Calculated properties

TiVZn6 [P4/mmm], +0.5% uniaxial strain along [110] by DFT (r2SCAN) -> V/N 14 A^3/atom
InGaBP3 [P3m1] by PET-OMAD-S (machine-learned potential) -> lowest Γ-point phonon frequency excluding acoustic modes (imaginary reported as negative) 53.94 cm^-1
Zr2GeSiO8 [P3] by DFT-PBEsol -> density ρ 2.372 g/cm3, ⟨dNN⟩ 1.728 angstrom, length of lattice vector a 5.861 angstrom, c lattice constant 9.675 angstrom, average of the 4 shortest interatomic distances from the Zr site 1.944 angstrom
AlV6As [Pm-3] by DFT-PBE -> ΔHf -0.3 eV/atom
Ru2SmEu2Ge2 [Pbcm] by PBE+U -> ΔHf -0.4 eV/atom
TiTa5C6 [C2/m] by DFT-PBEsol -> minimum first-shell coordination distance d_min of Ti 2.196 angstrom, distance from titanium to the furthest atom in its first coordination sphere 2.197 angstrom
ThB12 [Fm-3m], at 10 GPa by SevenNet-l3i5 (machine-learned potential) (remark: without LO-TO splitting) -> maximum zone-center phonon frequency (no LO-TO splitting) 982 cm^-1
HfGeO4 [I41/a], +6.75% shear strain between [100] and [001] by DFT (r2SCAN) -> calculated band gap 4.9 eV